Simulation summary

At the SevenNet-l3i5 (machine-learned potential) level, cubic ordered Mg0.5Zn0.5InF3 [Fm-3m, #225] shows a formation energy of -2.44 eV per atom.